Computed values

We ran DFT-r2SCAN on interstitial hydrogen in low-density amorphous InGaZnO4 (5.24 g/cm³) (mean over samples, Fermi level at the conduction band minimum, against ½H2) (remark: a learned potential made the glass; the activation energy is too high, to judge by measurements) and found that its combined formation (lowest) and long-range migration energy, E_f + Eb, in the +1 charge state is 0.16 eV.